| Crystal | Symmetry | Theory | Result |
|---|---|---|---|
| AuSBr | P21/c | HSE06 | theoretical smallest valence-to-conduction band separation at the same k-point 1.97 eV; theoretical band gap with SOC 1.87 eV; theoretical E_g^dir (with SOC) 1.95 eV |
| Dion–Jacobson layered perovskite Nb2LaRbO7 | P4/mmm, #123 | HSE06 | theoretical smallest valence-to-conduction band separation at the same k-point 3.34 eV; theoretical band gap with SOC 3.08 eV |